DFT results

Q: What does r2SCAN+SOC give for MgHfIr2(110) (P4/mmm) (11.4 Å film) (remark: doubtful: it includes the strain energy of another functional's geometry)?
A: The surface energy is 2.17 J/m².

Q: What does DFT (PBEsol) give for the (110) surface of RbNa2Bi (Fm-3m) (8.5 Å film)?
A: The surface energy is 0.35 J/m².

Task: estimate the DFT (PBEsol) result for strontium orthogermanate(010) (Fddd) (13.0 Å film).
Answer: surface energy 0.99 J/m²

Q: What does r2SCAN meta-GGA give for Mn2Fe3Pd(010) (C2/m) (7.0 Å film) (remark: doubtful: it includes the strain energy of another functional's geometry)?
A: The surface energy is 1.41 J/m².